Computed values

mBJ predicts that Zn2PbSe4 (I-4) has a theoretical band gap of 0.69 eV.

r2SCAN gives Sc4In3N7 (I4/mmm, #139) (I4/mmm ordered phase, 19% dissimilar pairs) a formation energy of -1.23 eV/atom.

rVV10 predicts that C14H8Hg2I4S6 (P-1, #2) (under biaxial strain of +1.5% in the (001) plane) (remark: doubtful) has a hole mass (harmonic mean over directions) of 1.636 m_e.

B1WC predicts that CsScMnI6 (P312) (+3% biaxial strain in the (0001) plane, other dimensions held) has a largest spin moment on one atom of 4.478 μB.

PBEsol predicts that OsTlCl6 (R-3m, #166) has a volume of 25.7 Å³/atom.

MACE-MPA-0 (machine-learned potential) gives Pd7AgCuSn3 (Imm2) a shear modulus (Hill average) of 35.12 GPa, a Young's modulus (Hill average) of 96.30 GPa, a Poisson's ratio (Hill average) of 0.371, a longitudinal speed of sound in a polycrystal of 4.009 km/s, a transverse speed of sound in a polycrystal of 1.815 km/s and an elastic Debye temperature of 239.2 K.

SevenNet-l3i5 (machine-learned potential) predicts that TaTiCo4Al2 (P4/mmm, #123) (remark: without LO-TO splitting) has a highest zone-center phonon frequency of 278 cm-1.

r2SCAN gives ordered In0.25Al0.75P0.25As0.75 (P3m1, #156) an elastic constant C33 of 157.6 GPa, an elastic constant C44 of 33.12 GPa, a Poisson's ratio (Hill average) of 0.268, a Vickers hardness (empirical estimate) of 6.139 GPa, a longitudinal speed of sound in a polycrystal of 5.672 km/s and a transverse speed of sound in a polycrystal of 3.195 km/s.

PET-MAD-S 1.6 (machine-learned potential) gives In2GaAs3 (I4/mmm) a formation energy of -0.07 eV/atom.

PBEsol predicts that UPt2Sn (P63/mmc, #194) has a theoretical band gap of 0.00 eV. In the lab, it shows a band gap of 0 eV (ZrPt2Al type, a metal, no gap).

PBEsol gives Sr2BiTaO6 (C2/m, #12) a formation energy of -2.64 eV/atom.

HISS gives NbAuIn (P63/mmc, #194) (keeping the NbAuAl lattice) a theoretical band gap of 0.00 eV.

r2SCAN+D3(BJ) predicts that C5H6N2O5 (P-1) has a hole mass (harmonic mean over directions) of 2.209 m_e.

vdW-DF3-opt2 gives Sc4Ag2CuAl (R-3m, #166) a density of states within about 0.2 eV of the Fermi level of 0.867 states/eV per atom.

PBEsol gives Na2MnSnO4 (P2/m) (spins alternating (010) planes) a largest spin moment on one atom of 4.361 μB and an energy relative to the ferromagnetic start of -17.92 meV per Mn atom.

MACE-MPA-0 (machine-learned potential) gives ScMn2 (Fd-3m) (on the lattice of ScOs2) a shear modulus (Hill average) of 38.33 GPa, a Young's modulus (Hill average) of 84.59 GPa, an elastic constant C11 of 88.81 GPa, an elastic constant C12 of 8.90 GPa, an elastic constant C44 of 37.29 GPa and a Poisson's ratio (Hill average) of 0.103.

PBEsol+D3(BJ) predicts that magnesium hexafluorostannate (MgSnF6) (P312, #149) has an elastic constant C33 of 117.8 GPa, an elastic constant C44 of 51.87 GPa, a Poisson's ratio (Hill average) of 0.264, a longitudinal speed of sound in a polycrystal of 4.912 km/s, a transverse speed of sound in a polycrystal of 2.780 km/s and an elastic Debye temperature of 398.3 K.

r2SCAN gives CoPtAl6 (P-6m2, #187) a volume of 14.7 Å³/atom.

PET-OMAD-S (machine-learned potential) gives TiMo15 (Pm-3m) a longitudinal speed of sound in a polycrystal of 6.029 km/s, a transverse speed of sound in a polycrystal of 2.972 km/s and an elastic Debye temperature of 400.1 K.

WC predicts that Mg8S5Se2Te (P3m1) (remark: doubtful: it includes the strain energy of another functional's geometry) has a formation energy of -1.33 eV/atom.

LDA predicts that TaSn2S4Se2 (C2/m, #12) has a density of states within about 0.2 eV of the Fermi level of 0.218 states/eV per atom.

HISS gives Zr2PdNiCu2In2 (P-4m2, #115) a theoretical band gap of 0.00 eV.

HSE06+D3(BJ) gives C28H24N2O4S4 (P-1, #2) (at 2 gigapascals) a theoretical band gap of 1.59 eV.

LDA predicts that Cd3ZnSe4 (R3m) has a theoretical smallest direct gap of 0.601 eV.

PET-OMat-S (machine-learned potential) predicts that FeCoSn (P3m1, #156) has a formation energy of 0.06 eV/atom.

SevenNet-0 (machine-learned potential) predicts that Zr2S3 (C2/m, #12) (under uniaxial strain of -0.75% in the [100] direction) has an energy relative to the unstrained cell of 0.306 meV/atom and a uniaxial stress, positive in tension of -0.625 GPa.

r2SCAN gives WGeO4 (Pnna, #52) (under biaxial strain of -1% in the (001) plane) a volume of 13.0 Å³/atom.

PBEsol+DMFT predicts that MoFe2AuN (P4/mmm, #123) has a largest lasting moment of a d shell in the paramagnet of 1.661 μB, a largest instantaneous moment of a d shell of 2.309 μB and a mass enhancement of the quasiparticles of 3.723.

HSE06 predicts that In3Se (I4/mmm, #139) has a theoretical band gap of 0.00 eV.

HSE06 predicts that YVSe4 (I41/a, #88) has a density of 5.072 g/cm³, a mean distance to the nearest neighbour of 2.385 Å, a lattice constant a of 6.376 Å, a lattice constant c of 14.68 Å and a mean distance from the Se site to its first shell of neighbours of 2.274 Å.

r2SCAN+rVV10 predicts that ordered Ge1.5Si0.5C3 (R3m, #160) has a volume of 10.8 Å³/atom.

HSE06 gives ordered Na0.8Li0.2I (R-3m, #166) a theoretical smallest direct gap of 4.700 eV.